ordered Hf0.25Zr0.75Se3 (Cm)
functional: MS1
remark: doubtful: it includes the strain energy of another functional's geometry
energy of mixing from HfSe3 and ZrSe3 in the P21/m structure: 0.112 meV/atom